Calculated properties

PBEsol on HSE06 geometries predicts that a fluorine–platinum defect pair (F_i–Pt_Si) in silicon (Si) (charge 0, spin 1/2, about Cs symmetry, nucleus: Si with 1 F at 1.85 Å, 1 Pt at 2.25 Å and 2 Si at 2.34 Å, 2.25 Å from the atom with the most spin) (remark: not a gapped ground state in this method; sensitive to the k-mesh; the isotropic part lacks core polarization) has an isotropic hyperfine constant a(²⁹Si) of 6.64 MHz and a ²⁹Si anisotropic hyperfine parameter b (with A∥ = a + 2b) of -1.61 MHz.